Simulation summary

Task: estimate the GGA-PBEsol result for MgAsO3 in #148.
Answer: mean electron mass 0.70 electron masses

Task: estimate the r²SCAN result for CsMgZn3As3 in #25.
Answer: mean electron mass 0.22 electron masses

Q: What does r2SCAN-L give for ordered In0.4Al0.6P0.8Sb0.2 in #8?
A: The mean electron mass is 0.36 electron masses.

Q: What does SG4 give for Cd3In3P3SeS2 in #8?
A: The mean electron mass is 0.07 electron masses.

Task: estimate the GGA-PBEsol result for KNaTl2Cl4 in P2/m.
Answer: mean electron mass 0.71 electron masses

Task: estimate the r²SCAN result for Ag2ZnGeS3Te in Cm.
Answer: mean electron mass 0.14 electron masses

Task: estimate the SOGGA11 result for ZnHgSe2 in P3m1.
Answer: mean electron mass 0.08 electron masses

Q: What does r²SCAN give for MgCd2BeS4 in #6?
A: The mean electron mass is 0.23 electron masses.

Task: estimate the r²SCAN result for Ga2AlBN4 in P-42m.
Answer: mean electron mass 0.29 electron masses

Q: What does DFT-LDA give for YIn5O9 in #8?
A: The mean electron mass is 0.20 electron masses.

Task: estimate the TASK result for Sr2Sn in #225.
Answer: mean electron mass 0.52 electron masses

Task: estimate the r²SCAN result for ordered Cd0.4Zn0.6S0.4Te0.6 in #160.
Answer: mean electron mass 0.13 electron masses

Task: estimate the WC result for Ga2AlAsSb2 in #44.
Answer: mean electron mass 0.04 electron masses

Q: What does AK13 give for ordered Sn0.5Ge0.5Se0.5Te0.5 in #11 (remark: doubtful)?
A: The mean electron mass is 0.37 electron masses.

Task: estimate the GGA-PBEsol result for Cs2HgClBr3 in #71.
Answer: mean electron mass 0.53 electron masses

Q: What does MS-PBEl give for CaZrP2O8 in P-3m1?
A: The mean electron mass is 0.81 electron masses.